We ran PBE on the (11-20) surface of GaAlAsSb (space group P3m1) (4.1 Å film) and found that its IP is 5.33 eV.

We ran LDA on the ordered Mg0.5Zn0.5O (010) surface (space group Cm, no. 8) (6.5 Å thin film) and found that its IP is 5.94 eV.

When the In3PAs2 (100) surface (space group I-4m2, no. 119) (4.3 Å thin film) is calculated with r²SCAN, the IP is 5.33 eV.

When the indium(III) antimonide (110) surface (11.4 Å thin film) is calculated with r²SCAN, the IP is 4.72 eV. As measured, it has an ionisation energy of 4.77 eV (single crystal, (110) face, 300 K, p-type, 5e14 cm-3, photoelectric emission).

We ran PBE on the M'-yttrium orthotantalate (010) surface (11.1 Å thin film) and found that its IP is 7.53 eV.

We ran HSE06@PBE on a free-standing 2D crystal of HfSn2S6 and found that its IP is 7.43 eV.

We ran AM05 on the Ge3SSeTe (11-20) surface (space group P3m1, no. 156) (5.9 Å thin film) and found that its IP is 4.74 eV.

When the ordered Hf0.5Zr0.5O2 (010) surface (space group Pmmn, no. 59) (5.4 Å thin film) is calculated with PBE, the IP is 4.79 eV.